DFT results

We ran transition-state theory on r²SCAN+rVV10 (no better than guessing on published processes) on the initial uptake of tetrakis(dimethylamido)hafnium after the inhibitor trimethoxy(propyl)silane (100 Pa; a full layer wherever it stays) on uncovered W(110) vs. NH2/NH-terminated amorphous Si3N4 (4.3 and 4.3 per nm² respectively) (P_prec = 10 Pa) (remark: this method missed its lab check on sticking probabilities; first steps on ideal surfaces, not a film's selectivity; one patch of a glass that a learned potential made; the slab has a lower form; this approach missed its lab check on selectivity) and found that its log10(R_W(110)/R_Si3N4) for uptake at 150 °C is -14.8.